{"formula": "amorphous Al2O3 with 7.2 OH per nm²", "case": "reaction MoCl5 → MoCl4* + Cl* at a full inhibitor layer of butylsilane (bound by SiH3(nBu) + H* → SiC4H11* + H2; 2.7 per nm²), less one molecule per cell,, 1.11 nm² cell, gas at 10 Pa", "xc": "transition-state theory on r2SCAN+rVV10", "remark": "not checked against measurements; from a constrained structure, not a true saddle; one patch of a glass that a learned potential made; the constraint may raise the top; the slab has a lower form; with estimated vibrations", "log10(ν / s⁻¹) of the reaction out of the adsorbed state at 400 °C": 11.9, "log10[k(400 °C)/s⁻¹] for the adsorbed precursor state reacting": 8.3}